We ran r²SCAN on the zirconium titanium carbide ZrTi5C6 in P-3m1, No. 164 and found that its resistivity from phonons at 300 K (in the basal plane) is 14.41 μΩ cm, its resistivity from phonons at 300 K (along c) is 15.49 μΩ cm, its electron-phonon coupling constant λ is 0.219 and its electrons' mean free path at 300 K is 19.10 nm.